Compound  Symmetry  Case  Theory  Remark  Result
TaWN2  P3m1  -  PBEsol  -  electronic density of states near the Fermi level (within about 0.2 eV) 0.762 states/eV per atom; ⟨v_F⟩ 2.749 10⁵ m/s
(110) PtNiSi surface  F-43m, #216  7.7 Å slab  PBEsol  -  γ_surf 1.77 J m-2
Sc₅InN₆  P2/m, #10  neutral indium antisite on the scandium site (InSc) (site 3 of 3), 24-atom supercell, elemental reference states  PBEsol  doubtful: it includes the strain energy of another functional's geometry  E_f 4.52 eV
(110) chalcopyrite AgAlTe₂ surface  -  6.6 Å slab  PBEsol+D3(BJ)  doubtful: it includes the strain energy of another functional's geometry  γ_surf 0.58 J m-2